DFT results

| Compound | Space group | Case | Theory | Remark | Result |
|---|---|---|---|---|---|
| Mn2FeCo | P4mm | - | DFT-r2SCAN | - | energy of formation -0.12 eV per atom |
| BeMn4 | Pm-3m | - | DFT-r2SCAN | - | largest atomic moment 4.59 μB; magnetisation 0.85 T; size of the spin polarisation at Fermi level 33 %; lead of parallel spins over the best other order -129 meV per magnetic atom |
| MgNiPtS4Zn | Pm | - | r2SCAN+rVV10 | - | energy of formation -0.86 eV per atom |
| AlIn2N2 | P-4 | - | DFT-r2SCAN | - | net moment 0.00 μB per atom |
| P4Pt3 | Pc | - | r2SCAN+rVV10 | - | net moment 0.00 μB per atom |
| Cu3Te4Zn(100) surface | I-42m | - | r2SCAN+rVV10 | - | surface energy 0.46 J/m² |
| Mn2NiSb(010) surface | Pmn21 | - | DFT-r2SCAN | - | surface energy 0.56 J/m² |
| As5Cr3EuTi | R3m | - | DFT-r2SCAN | - | volume 18.8 Å³ per atom |
| AgTaO3 | R-3c | - | DFT-HSE06 | - | calculated band gap 3.44 eV |
| SSm | Fm-3m | - | the free ion's multiplets | - | free f ion's effective moment at 300 K 1.6 μB |
| Rh2Si3Bi | P21/m | - | DFT-r2SCAN | - | energy of formation -0.38 eV per atom |
| CoRh2Sr2 | P-3m1 | - | DFT-r2SCAN | - | bulk modulus 34 GPa |
| RuNbO5 | P21/c | - | HSE06+D3 | - | volume 11.0 Å³ per atom |
| La2TbTiO6 | Pmc21 | - | r2SCAN+U | 4f levels left out | calculated band gap 1.33 eV |
| Mo3N6Zn | R3m | - | DFT-r2SCAN | - | bulk modulus 310 GPa |
| Bi2Na5O10Y3 | C2/m | - | r2SCAN+rVV10 | - | density 5.63 g/cm³; energy above competing phases 43 meV/atom; cohesive energy 5.03 eV/atom |
| Ba2Co2O5 | Pnma | - | r2SCAN+U | - | volume 14.6 Å³ per atom |
| Au3FSe | P1 | - | r2SCAN+rVV10 | - | energy of formation -0.34 eV per atom |
| CuO5Sb2Sr | P-3 | - | DFT-r2SCAN | - | net moment 0.00 μB per atom |
| Cu3ScO3 | P2/c | no spin | DFT-r2SCAN | - | energy of formation -1.64 eV per atom |
| MgN2Sn | R-3m | - | DFT-r2SCAN | - | energy above competing phases 65 meV/atom |
| FeInO3(011) surface | Pnma | - | DFT-r2SCAN | - | surface energy 1.34 J/m² |
| Be4CMg3N2O2 | R-3m | - | AFQMC on cohesion (against r2SCAN) | - | correction by AFQMC to the cohesive energy -0.12 eV per atom |
| CsF5V | Pnma | - | r2SCAN+U | - | energy of formation -3.16 eV per atom |